{"compound": "Hg5S3SeTe", "space_group": "R3m", "system": "-1.5% biaxial strain in the (0001) plane", "method": "PBEsol", "strain along the (0001) plane normal [%]": 1.356}
{"compound": "trigonal TiPtS2Se2", "space_group": "P-3m1, #164", "system": "+2% equibiaxial strain in (0001)", "method": "rev-vdW-DF2", "strain along the (0001) plane normal [%]": -2.045}
{"compound": "ReMoS2Te2", "space_group": "P3m1", "system": "+0.8% biaxial strain in the (0001) plane", "method": "PBE+D3(BJ)", "strain along the (0001) plane normal [%]": -0.544}
{"compound": "hexagonal hafnium nitride", "space_group": "P6_3/mmc, #194", "system": "-3% equibiaxial strain in (0001)", "method": "PBEsol", "strain along the (0001) plane normal [%]": 1.664}
{"compound": "trigonal MoVS2Se2", "space_group": "P3m1, #156", "system": "+1.5% equibiaxial strain in (0001)", "method": "PBE+D3(BJ)", "strain along the (0001) plane normal [%]": -0.656}
{"compound": "rhombohedral bismuth telluride", "space_group": "R-3m, #166", "system": "-1% equibiaxial strain in (0001)", "method": "PBE+D3(BJ)", "strain along the (0001) plane normal [%]": 1.070}
{"compound": "trigonal ordered In0.5Ga0.5Se0.75Te0.25", "space_group": "P3m1, #156", "system": "-2.4% equibiaxial strain in (0001)", "method": "r2SCAN+D3(BJ)", "strain along the (0001) plane normal [%]": 1.391}
{"compound": "trigonal ordered In0.5Ga0.25Al0.25N", "space_group": "P3m1, #156", "system": "+0.8% equibiaxial strain in (0001)", "method": "PBEsol", "strain along the (0001) plane normal [%]": -0.484}